Compound & Case & Functional & Length of the Sc–Br bond that is cleaved in the reaction [angstrom] & Scandium-bromine bond order from Mayer analysis for the bond that the reaction breaks & Length of the H–O bond that is cleaved in the reaction [angstrom] & Hydrogen-oxygen bond order from Mayer analysis for the bond that the reaction breaks & r(Sc–O) for the bond made in the reaction [angstrom] & Scandium-oxygen bond order from Mayer analysis for the bond that the reaction forms \\
\hline
pre-reaction complex of the gas-phase protolysis ScBr3 + H2O2 → Sc(OOH)Br2 + HBr & singlet & ωB97X-D3(BJ) & 2.46 & 0.95 & 0.99 & 0.92 & 2.18 & 0.39 \\